Calculated properties

Pt(111)/LaGa2(0001) interface / r2SCAN+rVV10 / work of separation W_sep: 4.19 J/m^2 / shortest interatomic distance across the interface: 2.67 angstrom / work function difference (Pt minus LaGa2): 2.40 eV